| compound | case | theory | remark | thermochemical threshold at 0 K [eV] |
|---|---|---|---|---|
| the gas-phase dissociative ionization e⁻ + BCl2(StBu) → BCl(StBu)⁺ + Cl + 2 e⁻ | - | PBE0-D3(BJ)//ωB97X-D3(BJ) | not checked against measurements | 11.39 |
| dissociative ionization of gaseous PClBr<sub>2</sub> into PClBr + Br⁺ + 2 e⁻ by electron impact | - | PBE0-D3(BJ)//ωB97X-D3(BJ) | not checked against measurements | 14.34 |
| gas-phase dissociative ionization e⁻ + ZrCl3(NEtMe) → ZrCl3 + NEtMe⁺ (rearranged) + 2 e⁻ | - | PBE0-D3(BJ)//ωB97X-D3(BJ) | not checked against measurements | 9.05 |
| the gas-phase ion-pair formation e⁻ + RuF2Cl → RuF2⁺ + Cl⁻ + e⁻ | - | r²SCAN-D4//ωB97X-D3(BJ) | not checked against measurements | 9.40 |
| reaction SnH<sub>2</sub>(CF<sub>3</sub>)(g) + e⁻ → SnH<sub>2</sub>(g) + CF<sub>3</sub>⁻(g) | - | ωB97M-V//ωB97X-D3(BJ) | not checked against measurements | -0.12 |
| the gas-phase dissociative ionization e⁻ + AuCl(PMe3) → AuCl⁺ + PMe3 + 2 e⁻ | - | PBE0-D3(BJ)//ωB97X-D3(BJ) | not checked against measurements | 13.45 |
| gas-phase dissociative electron attachment e⁻ + MoO2Me → Mo(O)Me + O⁻ | - | PBE0-D3(BJ)//ωB97X-D3(BJ) | not checked against measurements | 4.96 |
| dissociative ionization of gas-phase CF<sub>3</sub>CH=CHCF<sub>3</sub> by electron impact to give F⁺ + CF<sub>3</sub>CHCHCF<sub>2</sub> + 2e⁻ | parent molecule: (E)-1,1,1,4,4,4-hexafluoro-2-butene | B2GP-PLYP-D3(BJ)//ωB97X-D3(BJ) | this method's mean absolute error is over its lab check's limit | 22.12 |
| the gas-phase dissociative ionization e⁻ + SiBrI → SiI + Br⁺ + 2 e⁻ | - | r²SCAN-D4//ωB97X-D3(BJ) | not checked against measurements | 15.45 |
| gas-phase dissociative ionization e⁻ + iPrNH2 → iPr⁺ + NH2 + 2 e⁻ | parent molecule: isopropylamine | B2GP-PLYP-D3(BJ)//ωB97X-D3(BJ) | this method's mean absolute error is over its lab check's limit | 10.83 |
| the gas-phase dissociative electron attachment e⁻ + PO2H → P(O)H + O⁻ | - | CCSD(T)//ωB97X-D3(BJ) | not checked against measurements | 4.36 |
| the gas-phase ion-pair formation e⁻ + SeMeCl → SeCl⁻ + CH3⁺ + e⁻ | - | PBE0-D3(BJ)//ωB97X-D3(BJ) | not checked against measurements | 10.23 |
| electron-impact ion-pair formation of Sb⁺ and H⁻ from gas-phase SbH | - | B2GP-PLYP-D3(BJ)//ωB97X-D3(BJ) | not checked against measurements; an atom's spin-orbit lowering may be too small | 10.51 |
| the gas-phase dissociative ionization e⁻ + RuOBr4 → RuOBr3⁺ + Br + 2 e⁻ | - | B2GP-PLYP-D3(BJ)//ωB97X-D3(BJ) | not checked against measurements | 10.57 |
| Mo⁻ + S channel of DEA to gaseous MoS | - | PBE0-D3(BJ)//ωB97X-D3(BJ) | not checked against measurements | 3.33 |
| gas-phase dissociative ionization e⁻ + CuH(vtms) → CuH + SiMe3(vinyl)⁺ + 2 e⁻ | vtms: vinyltrimethylsilane | PBE0-D3(BJ)//ωB97X-D3(BJ) | not checked against measurements | 10.16 |
| gas-phase reaction e + FeCl → Fe⁺ + Cl + 2e | - | ωB97M-V//ωB97X-D3(BJ) | not checked against measurements; a ground state's spin is unsure | 11.41 |
| gas-phase ion-pair formation e⁻ + HfMeCl3 → HfCl3⁺ + CH3⁻ + e⁻ | - | PBE0-D3(BJ)//ωB97X-D3(BJ) | not checked against measurements | 11.14 |
| dissociative ionization of gaseous HfH<sub>2</sub>F<sub>2</sub> into HfHF<sub>2</sub> + H⁺ + 2 e⁻ by electron impact | - | PBE0-D3(BJ)//ωB97X-D3(BJ) | not checked against measurements | 16.93 |
| gas-phase dissociative ionization e⁻ + InMe(OH2) → In(OH2)⁺ + CH3 + 2 e⁻ | - | ωB97M-V//ωB97X-D3(BJ) | not checked against measurements | 7.36 |
| ion-pair production in the gas phase (e + IrOF<sub>3</sub> → IrF<sub>3</sub>⁺ + O⁻ + e) | - | B2GP-PLYP-D3(BJ)//ωB97X-D3(BJ) | not checked against measurements; includes a large, rough spin-orbit shift; a ground state's spin is unsure | 13.73 |
| dissociative ionization of gaseous SO<sub>2</sub>Cl into SOCl + O⁺ + 2 e⁻ by electron impact | - | ωB97M-V//ωB97X-D3(BJ) | not checked against measurements | 17.35 |
| gas-phase dissociative ionization e⁻ + ZnH(NEt2) → Zn(NEt2) + H⁺ + 2 e⁻ | - | ωB97M-V//ωB97X-D3(BJ) | not checked against measurements | 17.00 |
| gas-phase dissociative ionization e⁻ + Nb(NtBu)H → Nb(NtBu) + H⁺ + 2 e⁻ | - | CCSD(T)//ωB97X-D3(BJ) | not checked against measurements; some of this molecule's thresholds have a large triples correction | 16.45 |
| gas-phase dissociative electron attachment e⁻ + GeH(NMe2) → Ge(NMe2) + H⁻ | - | CCSD(T)//ωB97X-D3(BJ) | not checked against measurements | 2.25 |
| reaction VO(OH)<sub>3</sub>(g) + e⁻ → VO(OH)<sub>2</sub>(g) + OH⁻(g) | - | r²SCAN-D4//ωB97X-D3(BJ) | not checked against measurements | 2.69 |
| gas-phase dissociative ionization e⁻ + IrCp(N2) → Ir(N2)⁺ + Cp + 2 e⁻ | - | B2GP-PLYP-D3(BJ)//ωB97X-D3(BJ) | not checked against measurements | 12.01 |
| ion-pair production in the gas phase (e + SiF<sub>2</sub>(NH<sub>3</sub>) → SiF(NH<sub>3</sub>)⁺ + F⁻ + e) | - | ωB97M-V//ωB97X-D3(BJ) | not checked against measurements | 8.99 |
| gas-phase dissociative ionization e⁻ + SnH(NMe2)2 → Sn(NMe2)2⁺ + H + 2 e⁻ | - | ωB97M-V//ωB97X-D3(BJ) | not checked against measurements | 8.29 |
| the gas-phase dissociative electron attachment e⁻ + B(allyl)Me2 → B(allyl)Me⁻ + CH3 | - | B2GP-PLYP-D3(BJ)//ωB97X-D3(BJ) | not checked against measurements | 2.59 |
| dissociative electron ionisation of an isolated NbOCl molecule into NbCl⁺, atomic oxygen and 2 outgoing electrons | - | CCSD(T)//ωB97X-D3(BJ) | not checked against measurements; some of this molecule's thresholds have a large triples correction | 14.81 |
| electron-impact cracking of RuFCl3 gas to RuCl3⁺ + F + 2e⁻ | - | PBE0-D3(BJ)//ωB97X-D3(BJ) | not checked against measurements; a ground state's spin is unsure | 12.61 |